{"formula": "H|Si5|H at −1.5% strain with 8×10¹² holes per cm²", "xc": "VASP (PBE, rigid bands)", "bandgap Stark shift [meV]": -47}